Simulation summary

Pd2Ni2SiGe3 (Pm) was studied in rVV10 (remark: doubtful: it includes the strain energy of another functional's geometry), where its formation energy equals -0.3 eV atom⁻¹. HfSnTe2Se2 (C2) was studied in PET-MAD-S 1.6+D3(BJ) (machine-learned potential), where its formation energy equals -0.5 eV atom⁻¹. Ni4InBi (F-43m) was studied in PET-OMat-S (machine-learned potential), where its formation energy equals 0.1 eV atom⁻¹. Within PBE+D3, Ca3Ag3P2As (P-6) (remark: doubtful: it includes the strain energy of another functional's geometry) is found to have a formation energy of -0.9 eV atom⁻¹. Sn3Ge6Si (R3m) was studied in PBEsol, where its formation energy equals 0.1 eV atom⁻¹. Within PBEsol, Zr3CN (R3c) is found to have a formation energy of -1.2 eV atom⁻¹. GaSb2BN4 (Pmm2) was studied in LDA (remark: doubtful: it includes the strain energy of another functional's geometry), where its formation energy equals 0.3 eV atom⁻¹. Within MACE-MPA-0 (machine-learned potential), HfTi2TaSi4 (Pmmm) is found to have a formation energy of -0.4 eV atom⁻¹. Within PBEsol, Ir4GeSi (R-3m) is found to have a formation energy of -0.2 eV atom⁻¹. Within SevenNet-0 (machine-learned potential), Sr3ZrIrO7 (I4mm) is found to have a formation energy of -2.5 eV atom⁻¹. Within PBE, LiNiP (P4/nmm) is found to have a formation energy of -0.6 eV atom⁻¹. Within optB88-vdW, MoSSe (P63mc) is found to have a formation energy of -0.9 eV atom⁻¹. Sc2InGaSe6 (P-6m2) was studied in PBEsol, where its formation energy equals -0.9 eV atom⁻¹. Within SCAN, Hf2N2O (C2/c) (remark: doubtful: it includes the strain energy of another functional's geometry) is found to have a formation energy of -2.5 eV atom⁻¹. PtInPb (Imma) was studied in PET-OMat-S (machine-learned potential), where its formation energy equals -0.2 eV atom⁻¹. Within TPSS, GeH4 (Cmcm) (remark: doubtful: it includes the strain energy of another functional's geometry) is found to have a formation energy of 0.3 eV atom⁻¹. In3Ga2As2Sb3 (Cm) was studied in PBEsol, where its formation energy equals -0.1 eV atom⁻¹. TiSnS3Se (P3m1) was studied in PBE (remark: doubtful: it includes the strain energy of another functional's geometry), where its formation energy equals -0.7 eV atom⁻¹. Si2O3 (Cmcm) was studied in PBE (remark: doubtful: it includes the strain energy of another functional's geometry), where its formation energy equals -1.8 eV atom⁻¹. Within PBE, Ga2AsSb (Cm) (remark: doubtful: it includes the strain energy of another functional's geometry) is found to have a formation energy of 0.0 eV atom⁻¹. CuCrTiTe4 (Ima2) was studied in PBEsol, where its formation energy equals -0.3 eV atom⁻¹. Within PBEsol, 4H-ZnS is found to have a formation energy of -0.8 eV atom⁻¹. When ZnS (β, F-43m) is measured, the formation enthalpy is -203 kJ/mol, or -1.05 eV/atom. TiIrCoAl (P4mm) was studied in PBEsol, where its formation energy equals -0.7 eV atom⁻¹. Within PBEsol, BeGeCTe (I212121) is found to have a formation energy of 0.4 eV atom⁻¹. Within LDA, SbPbS2 (P63/mmc) is found to have a formation energy of -0.2 eV atom⁻¹. Within r2SCAN+rVV10, α-MnSO4 (ferromagnetic) (remark: doubtful: it includes the strain energy of another functional's geometry) is found to have a formation energy of -1.8 eV atom⁻¹. In experiments on MnSO4 (Cmcm), the formation enthalpy is -254.6 kcal/mol, or -1.8401 eV/atom (298 K, evaluated from literature data). Within PET-OMat-S (machine-learned potential), Sc2InGaN4 (P3m1) (ordered P3m1 structure with 10% unlike-atom pairs) is found to have a formation energy of -0.9 eV atom⁻¹. Al2PAs (C2) was studied in PBEsol (remark: doubtful: it includes the strain energy of another functional's geometry), where its formation energy equals -0.5 eV atom⁻¹. Fe2Ni5 (C2/m) was studied in SevenNet-l3i5 (machine-learned potential), where its formation energy equals -0.1 eV atom⁻¹. Within PBE+D3(BJ), HgBrI (P-4m2) is found to have a formation energy of -0.6 eV atom⁻¹. NbSiC2 (P3m1) was studied in PET-MAD-S 1.6 (machine-learned potential), where its formation energy equals -0.1 eV atom⁻¹. Within PBE, Pb2ZrTiO6 (P4mm) (remark: doubtful: it includes the strain energy of another functional's geometry) is found to have a formation energy of -2.4 eV atom⁻¹.